Computed values

- α-cristobalite SiO2(101) with 4.9 F per nm², ligand transfer F* + Hacac → acac* + HF, which hands acac to a top Si atom (originally bonded to 3 O and 1 F), 1.63 nm² cell: rev-vdW-DF2//r2SCAN+rVV10 (remark: r2SCAN+rVV10 missed its lab check on barriers; the product has a lower form) maximum energy climb along the path through desorption, from any state to a later one 1.34 eV
- gas-phase dissociative electron attachment e⁻ + MoCl4(NEt2) → MoCl4 + NEt2⁻: r2SCAN-D4//ωB97X-D3(BJ) (remark: not checked against measurements) reaction threshold energy from thermochemistry at 0 K 1.21 eV
- (010) surface of fluorinated β-Ga<sub>2</sub>O<sub>3</sub>, 11.6 F atoms/nm², ligand transfer F* + BCl3 → Cl* + BFCl2, which hands Cl to a top Ga atom (originally bonded to 3 F and 2 O; already with 1 Cl in place of as many F), 1.37 nm² cell: rev-vdW-DF2//r2SCAN+rVV10 (remark: not checked against measurements; the surface is metastable, as it has a lower form) E<sub>ads</sub> before reaction (negative = bound) -1.02 eV
- clean Ge(001)-2x1, reaction In (second layer) + Ge (top layer) → In (top layer) + Ge (second layer) (direct exchange between the top two layers; the two bonded atoms swap places directly, with no adatom or vacancy to help), 2.56 nm² cell: r2SCAN+rVV10 zero-point correction to the activation barrier (from an intermediate) -0.02 eV, ΔE<sub>ZPE</sub> of the reaction 0.00 eV
- amorphous Al2O3 with 7.2 OH per nm², C atom (in C6H19AlN3; bonded to 3 H and N; C-N 1.45 Å; one of 4 alike) of reacted Al(NMe2)3 (turned into C6H19AlN3 (with H from the slab, on Al and O)), coverage 0.90 per nm²: HSE06 ΔSCF on r2SCAN+rVV10 geometries (remark: not checked against measurements; one small patch, and a learned potential made the glass; the surface is metastable, as it has a lower form; other products may be lower) shift in carbon 1s binding energy from that of C bonded to 3 H and N in vapor-phase tris(dimethylamino)aluminum (TDMAA) 0.19 eV
- amorphous Al<sub>2</sub>O<sub>3</sub> sandwiched between TiN(001) electrodes with 5.2 additional O atoms/nm², O atom (bonded to 2 Al at 1.78 to 1.80 Å and 1 Ti at 2.03 Å; 3.0 Å from the defect's centre; 2.1 Å into the amorphous Al2O3 from the electrode's outer plane) at an N vacancy (in the electrode's outer plane) in a stack: LAK ΔSCF on r2SCAN geometries (remark: atoms' shifts narrowly missed their lab check; one small model of the interface; the stack has a lower, rebuilt form; includes a wider rearrangement of the stack; atoms move off their sites) O 1s CLS vs. the same atom with the defect absent 1.67 eV
- amorphous In-Zn oxide (In:Zn = 1:3), O atom (neighbours Zn at 2.00 Å (which has 5 O), Zn at 2.03 Å (4 O), Zn at 2.03 Å (5 O), In at 2.11 Å (5 O); 2.57 Å from the defect) at interstitial H (charge 0; as H on metal; nearest metals Zn at 1.7 Å, Zn at 2.1 Å, Zn at 2.5 Å, Zn at 2.8 Å and Zn at 3.1 Å): HSE06 on r2SCAN geometries (remark: a learned potential made the glass; the structure isn't a minimum in HSE06; this form is never the stable one in HSE06) s-projected atomic spin population (PAW sphere) 0.004 electrons, on-site p spin magnetisation within the PAW radius 0.092 electrons
- Ga_Al defect near the interface between amorphous Al<sub>2</sub>O<sub>3</sub> and the amorphous InGaZn<sub>4</sub>O<sub>7</sub> beneath it, 0.1 Å into the amorphous InGaZn4O7 from interface 1, at a site bonded to 5 O: HISS (remark: one site in one model; shallow levels aren't counted) q for E<sub>VBM</sub> ≤ E<sub>F</sub> ≤ E<sub>CBM</sub> in a-InGaZn<sub>4</sub>O<sub>7</sub> 0.00 e
- decomposition of adsorbed CH<sub>3</sub>OH to adsorbed CH<sub>3</sub> and adsorbed OH on Mo(110) with 6.2 preadsorbed Br atoms per nm², 1.12 nm² cell: harmonic transition-state theory on optB88-vdW//rev-vdW-DF2 (remark: the same calculation in rev-vdW-DF2 missed its lab check on clean surfaces' barriers; a structure isn't fully relaxed) decadic logarithm of the forward rate coefficient in s⁻¹ at 200 °C 0.2, decadic logarithm of the forward rate coefficient in s⁻¹ at 300 °C 2.6, decadic logarithm of the forward rate coefficient in s⁻¹ at 400 °C 4.2, log10 of the backward rate constant in site⁻¹ s⁻¹ at 300 °C and unit coverages -9.8, log10 of the reactive uptake coefficient at 300 °C, excluding site blocking by the layer -6.7
- an extra Mg atom in fluorosilicate glass (SiOF) with 7% F, charge 0, mean over cells' lowest sites: r²SCAN (remark: the glass is a bond-switching model) Mg Bader charge 1.75 e, total magnetic moment 0 Bohr magnetons
- gaseous FeBr2(CO), name: dibromo(carbonyl)iron: r2SCAN-D4//ωB97X-D3(BJ) (remark: not checked against measurements; the double hybrid and the other functionals disagree) VEA 1.99 eV
- nickel monosilicide (space group Pnma, No. 62), Na incorporated on the Si sublattice (Na<sub>Si</sub>), rich limits set by the pure elements or spontaneous vacancies, ignoring other compounds: PBEsol on r2SCAN geometries (remark: not checked against measurements) defect formation energy of dissolved Na, Ni-rich chemical potentials, bulk Na reference 1.29 eV, defect formation energy of dissolved Na, Si-rich chemical potentials, bulk Na reference 2.47 eV
- P42/nmc tetragonal Hf<sub>0.5</sub>Zr<sub>0.5</sub>O<sub>2</sub>, Tb on 12.5% of cation sites, compensating O vacancies on 3.12% of O sites, stress-free, one quasi-random Hf14Zr14Tb4O62 cell: GGA-PBEsol (remark: not checked against measurements; the tetragonal cell is distorted, and is tetragonal only on average; nearer to cubic than to tetragonal) mean optical dielectric constant 5.25
- oxidative reaction of H<sub>2</sub>O<sub>2</sub> with the Si–H bond of the silicon model cluster Si(SiH<sub>3</sub>)F<sub>2</sub>–H in aqueous medium, 3 further explicit waters, etchant at 1 mol/L, multistep oxidation: ωB97M-V/SMD//B3LYP-D4 (remark: this method missed its lab check; probably too high, as this functional overestimates saddles with a long O-O bond) ΔG‡ of TS2 for H transfer with O–H formation, Si–H cleavage and O–O cleavage at 25 °C, measured from the separated reactants 97.2 kJ mol⁻¹
- reaction Mo(N(CH3)2)2(NH2)* → Mo(N(CH3)2)2* + NH2* on Mo/N-terminated β-Mo2N(001): RPBE//rev-vdW-DF2 transition-state energy relative to the adsorbed reactant 1.17 eV
- L12 Al3Sc(111) / Si-terminated fluorite NiSi2(111) junction, listed from the bottom up, matched at 3:7 surface cells, strained by up to 0.3%, each crystal's close-packed rows turned from the last one's by 11°: RPBE (remark: the same calculation in r2SCAN missed its lab check; an idealized interface) work of adhesion W<sub>ad</sub> of the Al<sub>3</sub>Sc (lower)/NiSi<sub>2</sub> (upper) interface 1.48 J m-2